{"compound": "Ir", "space_group": "Fm-3m", "system": "randomly placed Ge atoms on Ir sites, 5.8 per 100 lattice sites", "method": "DFT (PBEsol)", "typical Ge–Ge nearest-neighbor distance [Å]": 3.50, "typical shortest Ge–Ir distance for each Ge atom [Å]": 2.66, "typical Ir–Ir nearest-neighbor distance [Å]": 2.69}